formula  case  functional  remark  energy change from the stoichiometric interface (relative to O2 and N2 at 0 K, uncorrected) [eV per O replaced]
ferroelectric orthorhombic (Pca2_1) Hf<sub>0.5</sub>Zr<sub>0.5</sub>O<sub>2</sub>(111) sandwiched between short-circuited Ir(111) electrodes  6 cation planes thick, ordered alloy, fcc Ir strained to fit the film, abrupt single-domain model, polarization counted from cubic fluorite, with 1/2 O removed and 1/2 N added for each outermost cation at its top interface, polarized away from the top interface  RPBE on r²SCAN+rVV10 geometries  not checked against measurements; includes any change in the interface's reconstruction  2.57